First-principles data

## β-moly disilicide (#180)
PBEsol+DMFT results
maximum PM-phase persistent d-shell moment: 0.000 μ_B
max. d-shell μ_inst: 1.677 μ_B

## tetragonal WVGe2Si2 (#99)
PBEsol+DMFT results
maximum PM-phase persistent d-shell moment: 0.188 μ_B
max. d-shell μ_inst: 1.842 μ_B
quasi-particle mass in units of the bare band mass: 1.142

## RhNi2Zn3 (P4/mmm)
PBEsol+DMFT results
maximum PM-phase persistent d-shell moment: 0.045 μ_B
max. d-shell μ_inst: 1.046 μ_B
quasi-particle mass in units of the bare band mass: 1.254

## monoclinic Cu3Co (#12)
PBEsol+DMFT results
maximum PM-phase persistent d-shell moment: 0.890 μ_B
max. d-shell μ_inst: 1.614 μ_B
quasi-particle mass in units of the bare band mass: 2.431

## manganese aluminium boride MAB phase, +1% biaxial strain parallel to (001)
PBEsol+DMFT results
maximum PM-phase persistent d-shell moment: 0.495 μ_B
max. d-shell μ_inst: 1.879 μ_B
quasi-particle mass in units of the bare band mass: 1.646

## monoclinic PtTi2 (#12)
PBEsol+DMFT results
maximum PM-phase persistent d-shell moment: 0.085 μ_B
max. d-shell μ_inst: 1.631 μ_B
quasi-particle mass in units of the bare band mass: 1.138

## tetragonal SnMnNa2S4 (#82)
PBEsol+DMFT results
maximum PM-phase persistent d-shell moment: 4.771 μ_B
max. d-shell μ_inst: 4.795 μ_B

## tetragonal CoB (cobalt monoboride) (#141)
PBEsol+DMFT results
maximum PM-phase persistent d-shell moment: 0.176 μ_B
max. d-shell μ_inst: 1.414 μ_B
quasi-particle mass in units of the bare band mass: 1.372

## tetragonal Ag5Nb (#123)
PBEsol+DMFT results
maximum PM-phase persistent d-shell moment: 0.191 μ_B
max. d-shell μ_inst: 1.798 μ_B
quasi-particle mass in units of the bare band mass: 1.090

## tetragonal FeNdSi3 (#107)
PBEsol+DMFT results
maximum PM-phase persistent d-shell moment: 0.139 μ_B
max. d-shell μ_inst: 1.613 μ_B
quasi-particle mass in units of the bare band mass: 1.172

## monoclinic V2TaCN2 (#8), constrained to the TaNb2CN2 lattice
PBEsol+DMFT results
maximum PM-phase persistent d-shell moment: 0.382 μ_B
max. d-shell μ_inst: 1.761 μ_B
quasi-particle mass in units of the bare band mass: 1.332

## TiMn3Au8 (Immm)
PBEsol+DMFT results
maximum PM-phase persistent d-shell moment: 3.926 μ_B
max. d-shell μ_inst: 4.011 μ_B

## tetragonal ZnPdLa2As2O2 (#115), +1.6% uniaxial deformation along [100]
PBEsol+DMFT results
maximum PM-phase persistent d-shell moment: 0.058 μ_B
max. d-shell μ_inst: 0.769 μ_B
quasi-particle mass in units of the bare band mass: 1.024

## TiVCo2Bi2 (P-4m2)
PBEsol+DMFT results
maximum PM-phase persistent d-shell moment: 1.416 μ_B
max. d-shell μ_inst: 2.337 μ_B
quasi-particle mass in units of the bare band mass: 2.113

## cubic GaRu3 (#225), constrained to the Fe3Ga lattice
PBEsol+DMFT results
maximum PM-phase persistent d-shell moment: 0.586 μ_B
max. d-shell μ_inst: 1.654 μ_B
quasi-particle mass in units of the bare band mass: 1.597

## delta1-molybdenum mononitride, +2.25% shear, axes [1-100] and [11-20]
PBEsol+DMFT results
maximum PM-phase persistent d-shell moment: 0.085 μ_B
max. d-shell μ_inst: 1.697 μ_B
quasi-particle mass in units of the bare band mass: 1.111

## tetragonal Mn3Nb2Sc (#123)
PBEsol+DMFT results
remark: doubtful: the result may owe much to the strain of another method's geometry
maximum PM-phase persistent d-shell moment: 1.034 μ_B
max. d-shell μ_inst: 2.246 μ_B
quasi-particle mass in units of the bare band mass: 1.726

## MgHfPd2 (Fm-3m), +1% biaxial strain in the (111) plane
PBEsol+DMFT results
maximum PM-phase persistent d-shell moment: 0.013 μ_B
max. d-shell μ_inst: 0.716 μ_B
quasi-particle mass in units of the bare band mass: 1.008

## CaMn2P2 (P-3m1), +0.75% uniaxial strain along [0001]
PBEsol+DMFT results
maximum PM-phase persistent d-shell moment: 2.943 μ_B
max. d-shell μ_inst: 3.257 μ_B

## orthorhombic AlNb (#65)
PBEsol+DMFT results
maximum PM-phase persistent d-shell moment: 0.057 μ_B
max. d-shell μ_inst: 1.720 μ_B
quasi-particle mass in units of the bare band mass: 1.096

## tetragonal MnCuGdGe2 (#119), -2.4% biaxial strain parallel to (100)
PBEsol+DMFT results
maximum PM-phase persistent d-shell moment: 2.823 μ_B
max. d-shell μ_inst: 3.133 μ_B

## tetragonal Cu4Ti3 (#139), +1% biaxial strain parallel to (001)
PBEsol+DMFT results
maximum PM-phase persistent d-shell moment: 0.362 μ_B
max. d-shell μ_inst: 1.698 μ_B
quasi-particle mass in units of the bare band mass: 1.336

## bcc vanadium metal
PBEsol+DMFT results
maximum PM-phase persistent d-shell moment: 0.327 μ_B
max. d-shell μ_inst: 1.928 μ_B
quasi-particle mass in units of the bare band mass: 1.350

## tetragonal InRhHf4 (#123)
PBEsol+DMFT results
maximum PM-phase persistent d-shell moment: 0.042 μ_B
max. d-shell μ_inst: 1.223 μ_B
quasi-particle mass in units of the bare band mass: 1.019

## cubic InTi3O (#221)
PBEsol+DMFT results
maximum PM-phase persistent d-shell moment: 0.413 μ_B
max. d-shell μ_inst: 1.668 μ_B
quasi-particle mass in units of the bare band mass: 1.464

## rhombohedral Mo2W3Ta2 (#166)
PBEsol+DMFT results
maximum PM-phase persistent d-shell moment: 0.000 μ_B
max. d-shell μ_inst: 1.711 μ_B
quasi-particle mass in units of the bare band mass: 1.022

## tetragonal Co2SrGe2 (#139)
PBEsol+DMFT results
maximum PM-phase persistent d-shell moment: 0.158 μ_B
max. d-shell μ_inst: 1.401 μ_B
quasi-particle mass in units of the bare band mass: 1.293

## Mo4SiCN2 (Pmm2)
PBEsol+DMFT results
maximum PM-phase persistent d-shell moment: 0.086 μ_B
max. d-shell μ_inst: 1.708 μ_B
quasi-particle mass in units of the bare band mass: 1.103

## tetragonal FeMnLaGe2 (#119), constrained to the LaMnFeSi2 lattice
PBEsol+DMFT results
remark: doubtful: a control may not isolate what it is meant to, or may not be quite as described
maximum PM-phase persistent d-shell moment: 2.737 μ_B
max. d-shell μ_inst: 3.112 μ_B

## orthorhombic Fe2Ir2CaSrGe4 (#21)
PBEsol+DMFT results
remark: doubtful: the result may owe much to the strain of another method's geometry
maximum PM-phase persistent d-shell moment: 1.303 μ_B
max. d-shell μ_inst: 2.091 μ_B
quasi-particle mass in units of the bare band mass: 2.245

## MnPt5 (Cmmm), +1% biaxial strain in the (010) plane
PBEsol+DMFT results
maximum PM-phase persistent d-shell moment: 3.975 μ_B
max. d-shell μ_inst: 4.075 μ_B

## NbBSe (R-3m), -0.75% uniaxial strain along [1-100]
PBEsol+DMFT results
maximum PM-phase persistent d-shell moment: 0.000 μ_B
max. d-shell μ_inst: 1.682 μ_B
quasi-particle mass in units of the bare band mass: 1.056